Computed values

Task: estimate the r2SCAN+rVV10 result for C18H10Cl8CuF4N2S2 [P-1].
Answer: magnetization M 0.02 μB/atom

Task: estimate the DFT-r2SCAN result for NpHO [R-3m].
Answer: magnetization M 0.00 μB/atom

Task: estimate the DFT-r2SCAN result for CoZrSi [P4/nmm].
Answer: magnetization M 0.00 μB/atom

Task: estimate the r2SCAN+U result for MoKRb2F6 [Fm-3m].
Answer: magnetization M 0.30 μB/atom

Task: estimate the r2SCAN+rVV10 result for MnRhSe4 [P2/m].
Answer: magnetization M 0.00 μB/atom

Q: What does DFT-r2SCAN give for ZnKFr2F6 [Fm-3m]?
A: The magnetization M is 0.10 μB/atom.

Task: estimate the r2SCAN+U result for CrMgY2O6 [P-1].
Answer: magnetization M 0.00 μB/atom

Task: estimate the r2SCAN+rVV10 result for UMnTe3 [Cmcm].
Answer: magnetization M 1.40 μB/atom